Calculated properties

ScInTeSe (R3m) by r2SCAN+rVV10 → In NQCC (absolute value) 62.3 MHz, highest ν_NQR(In) 10.4 MHz, Vzz(Te) 7.94 ×10²¹ V/m², EFG asymmetry parameter η at the Te site 0.00, Vzz(Se) 3.02 ×10²¹ V/m², EFG asymmetry parameter η at the Se site 0.00
CrSi2 (chromium disilicide) (#70) by r2SCAN+SOC → SOC-induced valence-band spin splitting 0.00 meV, valence-band spin-splitting coefficient α 0.00 eV Å, spin splitting ΔCB 0.00 meV, spin-splitting strength α in the conduction band 0.00 eV Å
PuZrH4 (P4/mmm) by r2SCAN meta-GGA → computed fundamental gap including spin–orbit effects 0.00 eV
Ga3In2P3S3 (#25) by r2SCAN meta-GGA → formation enthalpy -0.60 eV atom⁻¹